transition-state theory with Eckart tunneling on ωB97M-V//ωB97X-D3(BJ) run on gas-phase ligand exchange Ir(CH2CHCHCH2)Cp + AlCl3 → Ir(CH2CHCHCH2)Cl + AlCpCl2 (remark: not checked against measurements; in ωB97M-V at 300 °C it's limited by the products' separation, so only an upper bound; the pair may be trapped as a complex) finished: log10 of the reaction probability per collision (100 °C, high-pressure limit) = -21.1, log10 of the reaction probability per collision (200 °C, high-pressure limit) = -16.3, log10 of the reaction probability per collision (300 °C, high-pressure limit) = -13.1, log10 of the reaction probability per collision (400 °C, high-pressure limit) = -10.9
r2SCAN run on W (Pm-3n), vacancy-trapped chlorine, the lowest of the inequivalent W sites, Cl next to 8 W, including the vacancy's formation, Cl taken from HCl with release of H2 (remark: not checked against measurements) finished: solution energy (without zero-point energy) = 5.53 eV, solution energy (with zero-point energy) = 5.53 eV
collision-limit rate theory on PBE0-D3(BJ)//ωB97X-D3(BJ) run on gas-phase proton-transfer reaction Mo(NH2)3Cl + NH3 → Mo(NH2)4 + HCl (remark: the same calculation in ωB97M-V missed its lab check on rates; no saddle was found, and the real rate may be far lower; needs a change of spin, so may be far slower) finished: log10 of an upper bound on the rate constant in cm³ molecule⁻¹ s⁻¹ (100 °C, singlet path, high-pressure limit) = -24.4, log10 of an upper bound on the rate constant in cm³ molecule⁻¹ s⁻¹ (200 °C, singlet path, high-pressure limit) = -21.5, log10 of an upper bound on the rate constant in cm³ molecule⁻¹ s⁻¹ (300 °C, singlet path, high-pressure limit) = -19.7, log10 of an upper bound on the rate constant in cm³ molecule⁻¹ s⁻¹ (400 °C, singlet path, high-pressure limit) = -18.3
LAK on r2SCAN geometries run on am-InGaZnO4, O atom (bonded to 2 In and 2 Ga; 2.93 Å from the defect) at interstitial H (charge -1; as a hydroxyl; nearest metals Ga at 2.6 Å, Ga at 2.7 Å, In at 2.9 Å, Ga at 3.0 Å and Ga at 3.4 Å) (remark: such values missed their lab check; a learned potential made the glass; metals trap two of the electrons, and in HSE06 such forms are almost never as stable as charge +1; includes a lasting rearrangement of the glass) finished: quadrupole coupling C_Q of ¹⁷O = -1.86 MHz
TASK on r2SCAN geometries run on InP (F-43m) with Zr replacing 3.12% of the In atoms (6.1×10²⁰ cm⁻³), periodic array of neutral dopants, at the undoped r2SCAN+rVV10 lattice, site symmetry -42m, no spin-orbit coupling (remark: not checked against measurements; another form is close in energy, and other methods may prefer it) finished: mean energy of the lowest majority-spin Zr d level in the conduction band (above the valence band edge) = 2.04 eV, bottom of the lowest majority-spin Zr d level in the conduction band (above the valence band edge) = 1.97 eV, top of the lowest majority-spin Zr d level in the conduction band (above the valence band edge) = 2.13 eV, filling of the lowest majority-spin Zr d level in the conduction band = 0.0 %, share on Zr of the lowest majority-spin Zr d level in the conduction band = 63 %
HISS run on •Si≡O3 defect near the interface of SiO2 on Si-strained Si0.75Ge0.25(001), 3.6 Å into the amorphous SiO2 from interface 2, total charge 0, reaction: Si-H + NH3 → Si-NH2 + H2 (remark: one path at one site in one model; an end point may not be fully relaxed; the reactants have a lower arrangement; the products have a lower arrangement; not checked against measurements) finished: reaction energy (final less initial state) = -0.26 eV
r2SCAN run on indium zinc oxide (amorphous, 5 In per 1 Zn), In atom (bonded to 6 O; 3.95 Å from the defect) at an O vacancy (charge 0; the missing O was bonded to 3 In; nearest metals In at 1.6 Å, In at 1.9 Å, In at 2.1 Å, In at 3.6 Å and In at 3.6 Å) (remark: such values missed their lab check, which had only other elements; a learned potential made the glass) finished: quadrupole coupling C_Q of ¹¹⁵In = -80 MHz, field-gradient asymmetry η = 0.56
binary-encounter-Bethe (BEB) theory on Hartree-Fock orbitals with an ωB97M-V threshold run on gaseous TiHF2, name: difluorohydridotitanium (remark: not checked against measurements) finished: electron-impact ionization rate coefficient (Maxwellian electrons, kT = 2 eV) = 8.3e-17 m³/s, electron-impact ionization rate coefficient (Maxwellian electrons, kT = 3 eV) = 7.2e-16 m³/s
r2SCAN run on amorphous oxide with a metal composition of In:Ga:Zn = 1:4:1, Ga atom (bonded to 5 O at 1.87 to 2.00 Å), defect-free, quenched sample 6 (remark: such values missed their lab check; a learned potential made the glass) finished: quadrupole coupling C_Q of ⁷¹Ga = 9.0 MHz, field-gradient asymmetry η = 0.78
transition-state theory on rev-vdW-DF2 run on O_1 on clean RuAl(110) (remark: the same calculation in r2SCAN+rVV10 missed its lab check on barriers) finished: rate per path of hopping in the easiest direction (25 °C) = 33 s⁻¹, rate per path of hopping in the easiest direction (100 °C) = 6500 s⁻¹, rate per path of hopping in the easiest direction (250 °C) = 2.7e+06 s⁻¹, rate per path of hopping in the easiest direction (400 °C) = 7.8e+07 s⁻¹
transition-state theory on PBEsol run on V adatom on Ru(10-10) (remark: the same calculation in r2SCAN+rVV10 missed its lab check on barriers) finished: rate per path of hopping in the easiest direction (25 °C) = 6.7e+07 s⁻¹, rate per path of hopping in the easiest direction (100 °C) = 6.1e+08 s⁻¹, rate per path of hopping in the easiest direction (250 °C) = 7.5e+09 s⁻¹, rate per path of hopping in the easiest direction (400 °C) = 3e+10 s⁻¹
r2SCAN molecular dynamics run on bare Mo(110), one impact of a neutral 50 eV Ar atom, incident at 75° from the normal, on a line that passes 1.79 Å from Mo at the top and 1.24 Å from Mo at the top, slab at 0 K, depths below the host's highest atom, negative above it (remark: one trajectory, not a mean) finished: depth of the projectile (at 0.8 fs) = -4.19 Å, depth of the projectile (at 5 fs) = -4.02 Å, depth of the projectile (at 9.2 fs) = -3.86 Å, depth of the projectile (at 13.4 fs) = -3.69 Å, depth of the projectile (at 17.6 fs) = -3.52 Å, depth of the projectile (at 21.7 fs) = -3.35 Å